DFT results

The potassium interstitial (K_i) in 4H-silicon carbide (#186) was studied in DD-RSH-CAM (remark: the carriers may be the host's own; a lower state may be missing; a further charge may be stable; this method missed its lab check), where its only thermodynamically stable charge state equals 1 e.